Calculations on an intermediate of the gas-phase ligand exchange NiH(tmeda)Cl + BH3 → NiH2(tmeda) + BH2Cl (triplet, with both the old and the new bonds; tmeda: tetramethylethylenediamine) with ωB97X-D3(BJ) yield a Ni···B separation in the additional bonding contact between the reactants of 2.52 Å, a Ni–B Mayer BO (additional inter-reactant bond) of 0.13, a Hirshfeld partial charge summed over the first reactant's atoms of 0.30 e and a total spin population on the atoms of the first reactant of 1.92.